Simulation summary

compound & space group & case & method & remark & result \\
\hline
zinc blende BN & - & Cr_B, net spin 4 μB at charge -1 and 5 μB at charge -2 & r²SCAN & such energies were too low in their lab check & vertical photoionization energy (electron release from charge -2) 0.39 eV; vertical emission energy if radiative (hole capture at charge -2) 4.60 eV \\
zinc blende SiGe & - & V_Ge-Hᵢ pair, an ordered alloy, net spin 0 μB at charge -1 and 1 μB at charge -2 & DD-r2SCAN & the same atoms are lower as another defect; the spin is unsure; such values missed their lab check & vertical photoionization energy (electron release from charge -2) 0.35 eV; vertical emission energy if radiative (hole capture at charge -2) 0.75 eV; vertical photoionization energy (hole release from charge -1) 1.07 eV \\
zircon-type ZrSiO₄ & - & F_O, net spin 1 μB at charge 0 and 0 μB at charge -1, in a metastable form at charge 0 & HISS & one charge is never the lowest (negative U); such values missed their lab check & vertical photoionization energy (electron release from charge -1) 3.94 eV; vertical emission energy if radiative (hole capture at charge -1) 3.47 eV; vertical photoionization energy (hole release from charge 0) 7.38 eV \\
monoclinic Ga₂O₃ & - & Ti_Ga, on the Ga site with 6 O neighbours at a mean 2.00 Å, net spin 0 μB at charge +1 and 1 μB at charge 0 & r²SCAN & such energies were too low in their lab check & vertical photoionization energy (electron release from charge 0) 0.99 eV \\
indium gallium zinc oxide InGaZnO₄ & #10 & Mg_Zn-N_O pair, with its cations ordered, on the O site with 2 Ga + 2 Zn neighbours at a mean 2.03 Å, net spin 1 μB at charge 0 and 0 μB at charge -1 & HISS & the pair isn't bound at some charges; such values missed their lab check & vertical photoionization energy (electron release from charge -1) 2.66 eV; vertical emission energy if radiative (hole capture at charge -1) 1.38 eV \\
rutile TiO₂ & #136 & Ru_Ti, net spin 1 μB at charge +3 and 2 μB at charge +2 & HSE & depends on the cell's size; the host also self-traps holes; such energies were too low in their lab check & vertical photoionization energy (hole release from charge +3) 1.24 eV \\
bixbyite In₂O₃ & - & Os_In, on the In site with 6 O neighbours at a mean 2.18 Å, net spin 2 μB at charge +3 and 3 μB at charge +2, in a metastable form at charge +3 & HSE & the host also self-traps holes; such energies were too low in their lab check & vertical photoionization energy (hole release from charge +3) 1.21 eV \\
hexagonal La₂O₃ & - & Ge_La, net spin 0 μB at charge +1 and 1 μB at charge 0 & DD-r2SCAN & one charge is never the lowest (negative U); such values missed their lab check & vertical photoionization energy (electron release from charge 0) 3.57 eV \\
4H-SiC & #186 & N_C-O_C pair, on the hexagonal site of C and the quasi-cubic site of C, net spin 1 μB at charge 0 and 0 μB at charge -1, in a metastable form at charge -1 & HISS & one charge is never the lowest (negative U); such values missed their lab check & vertical photoionization energy (electron release from charge -1) 1.16 eV; vertical emission energy if radiative (hole capture at charge -1) 2.52 eV \\
β-Si3N4 & P63/m & C on N's site next to a vacancy of N, on the N site with 3 Si neighbours at a mean 1.74 Å and the N site with 3 Si neighbours at a mean 1.74 Å, net spin 0 μB at charge -2 and 1 μB at charge -3 & DD-r2SCAN & the pair isn't bound at some charges; such values missed their lab check & vertical photoionization energy (electron release from charge -3) 1.76 eV; vertical emission energy if radiative (hole capture at charge -3) 5.19 eV \\
wurtzite BeO & - & F_O, net spin 1 μB at charge -2 and 0 μB at charge -3, in a metastable form at charge -3 & DD-r2SCAN & one charge is never the lowest (negative U); such values missed their lab check & vertical photoionization energy (electron release from charge -3) 3.24 eV; vertical emission energy if radiative (hole capture at charge -3) 8.47 eV \\
monoclinic HfO₂ & #14 & Y_Hf-Hᵢ pair, net spin 1 μB at charge -1 and 0 μB at charge -2, in a metastable form at charge -2 & r²SCAN & one charge is never the lowest (negative U); the pair isn't bound at some charges; one charge would lose its carrier to a band; such energies were too low in their lab check & vertical photoionization energy (electron release from charge -2) 0.28 eV \\
α-quartz SiO₂ & #154 & Hf_Si-Naᵢ pair, net spin 0 μB at charge +1 and 1 μB at charge 0 & HSE & one charge is never the lowest (negative U); such energies were too low in their lab check & vertical photoionization energy (electron release from charge 0) 2.59 eV; vertical emission energy if radiative (hole capture at charge 0) 5.23 eV \\
magnesium oxide MgO & #225 & Fe_Mg, net spin 4 μB at charge 0 and 3 μB at charge -1 & HSE & such energies were too low in their lab check & vertical photoionization energy (electron release from charge -1) 1.78 eV; vertical emission energy if radiative (hole capture at charge -1) 4.76 eV \\
alpha-GaN & - & Li_Ga-Zn_Ga pair, net spin 1 μB at charge 0 and 2 μB at charge -1, in a metastable form at charge -1 & DD-r2SCAN & such values missed their lab check & vertical photoionization energy (electron release from charge -1) 1.69 eV; vertical emission energy if radiative (hole capture at charge -1) 2.00 eV \\
diamond-cubic Ge & Fd-3m & C on Ge's site next to C on Ge's site, net spin 0 μB at charge -2 and 1 μB at charge -3, in a metastable form at charge -2 & HSE & the pair isn't bound at some charges; such energies were too low in their lab check & vertical photoionization energy (electron release from charge -3) 0.26 eV; vertical emission energy if radiative (hole capture at charge -3) 0.53 eV \\